Computed values

compound; system; method; remark; result
α-cristobalite SiO2(101) slab with 4.9 single Si–OH groups per square nanometer of surface; "reaction O-AlMe2* + MeNH2 → O-AlMe(NHMe)* + CH4 (co-reactant's ligand exchange; following O-H* + AlMe3 → O-AlMe2* + CH4; the grafted Al is bonded to one O and one OH of the surface), A_cell = 1.63 nm²"; r2SCAN+rVV10; "not checked against measurements; includes a rearrangement of the surface"; E(pre-reaction complex) − E(surface) − E(gas-phase reactant) -1.16 eV
OH/H-terminated Ge(100)-(2×1), one of each per dimer, with all OH groups on the same side of the dimer row; reaction O-H* + TiCl4 → O-TiCl3* + HCl (first ligand exchange), in-plane supercell area 1.28 nm²; r2SCAN+rVV10; not checked against measurements; "adsorption energy before reaction, E(adsorbed) − E(separated) -1.20 eV; overall reaction energy, from separated reactants to separated products -0.49 eV; reaction energy from separated reactants to adsorbed products, before desorption -0.79 eV; E_des (product) 0.30 eV"
hydroxylated monoclinic HfO2(-111), with 2.3 terminal OH and 2.3 bridging OH per nm²; "reaction O-H* + Fe(iPr-amd)2 → O-Fe(iPr-amd)* + HiPr-amd (first ligand exchange; iPr-amd = N,N'-diisopropylacetamidinato), 1.31 nm² cell"; HSE06-D3(BJ)//r2SCAN+rVV10; not checked against measurements; "adsorption energy before reaction, E(adsorbed) − E(separated) -2.21 eV; overall reaction energy, from separated reactants to separated products -1.19 eV; overall reaction energy at the best site found, separated reactants to separated products -1.34 eV; reaction energy from separated reactants to adsorbed products, before desorption -2.57 eV; E_des (product) 1.38 eV"
(2×1) Si(100) with Cl on every dimer atom, one each; "etch step (*Si)2SnCl2 + Cl(g) → (*Si)SnCl3 + *Si• (Cl• breaking the Sn-Si back bond, from the Sn side; once the site has reacted with 1 Cl2; Sn in place of the reacting Si atom), 1.18 nm² slab cell"; HSE06-D3(BJ)//r2SCAN+rVV10; "not checked against measurements; includes the strain of a crowded layer; without the halogen atom's spin-orbit coupling"; "E_ads of the reactant prior to reaction (more negative = stronger binding) -0.37 eV; energy of reaction, separated reactants to product -1.70 eV"
otherwise H-saturated Ge(001)(2×1); "reaction NH3(g) → NH2* + H* (dissociative adsorption; NH2 goes to the Ge atom and H to the Sn atom) at the two atoms of one dimer (bare Ge and bare Sn), in-plane supercell area 2.56 nm²"; RPBE//r2SCAN+rVV10; not checked against measurements; "adsorption energy before reaction, E(adsorbed) − E(separated) -0.64 eV; product energy referenced to the separated reactants -0.07 eV"
bare (111)B face of InAs reconstructed with 2×2 periodicity; reaction HCl(g) → Cl* + H* (dissociative adsorption) at two atoms of one trimer (bare As and bare As), in-plane supercell area 1.92 nm²; rev-vdW-DF2//r2SCAN+rVV10; not checked against measurements; "adsorption energy before reaction, E(adsorbed) − E(separated) -0.27 eV; product energy referenced to the separated reactants 0.86 eV; reaction energy at the most stable site found, from separated reactants to product 0.86 eV"
hydroxylated α-Al2O3(0001) (15.3 bridging OH nm⁻²); reaction O-H* + ZnMe2 → O-ZnMe* + CH4 (first ligand exchange), A_cell = 1.37 nm²; r2SCAN+rVV10; not checked against measurements; "E(pre-reaction complex) − E(surface) − E(gas-phase reactant) -0.77 eV; energy of the separated products relative to the separated reactants -1.42 eV; reaction energy from isolated reactants to adsorbed products (before desorption) -1.58 eV; energy cost of releasing the product molecule from the surface into the gas phase 0.16 eV"
uncovered (0001) surface of beta-phase Si3N4; etch step SF6(g) → F (on 1 Si) + SF5 (on 1 N and 1 Si) (SF6 breaking its S-F bond), A_cell = 1.50 nm²; HSE06-D3(BJ)//r2SCAN+rVV10; "not checked against measurements; the surface is metastable, as it has a lower form"; "E_ads = E(surface + reactant) − E(surface) − E(reactant) -0.24 eV; relative energy of the product (separated reactants = 0) -4.19 eV"
clean GaAs (110) facet; "reaction PH3(g) → PH2* + H* (dissociative adsorption; PH2 goes to the Ga atom and H to the Sb atom) at two bonded surface atoms (bare Ga and bare Sb), in-plane supercell area 1.35 nm²"; RPBE//r2SCAN+rVV10; not checked against measurements; "adsorption energy before reaction, E(adsorbed) − E(separated) -0.16 eV; product energy referenced to the separated reactants 0.67 eV"
hydrogen-passivated Si0.5Ge0.5(100)-2×1 surface with a single H bonded to every dimer atom; etch step (*Ge)2(*SiH)Ge• + CH2F2(g) → (*Ge)2(*SiH)GeF + CH2F(g) (the dangling bond taking F from CH2F2), A_cell = 1.22 nm²; r2SCAN+rVV10; "not checked against measurements; one random arrangement of the alloy"; "E_ads = E(surface + reactant) − E(surface) − E(reactant) -0.22 eV; energy of the separated products relative to the separated reactants 0.29 eV; reaction energy from separated reactants to adsorbed products 0.03 eV; energy required to desorb the volatile reaction product 0.26 eV"
hydrogen-terminated 4H-SiC(0001) with one Si-H bond per top-layer Si atom; etch step (*C)3Si• + IF5(g) → (*C)3SiF + IF4(g) (the dangling bond taking F from IF5), A_cell = 0.98 nm²; r2SCAN+rVV10; "not checked against measurements; on the hexagonally stacked one of this polytype's two terraces"; "E_ads = E(surface + reactant) − E(surface) − E(reactant) -0.21 eV; energy of the separated products relative to the separated reactants -2.52 eV; reaction energy from separated reactants to adsorbed products -2.85 eV; energy required to desorb the volatile reaction product 0.32 eV"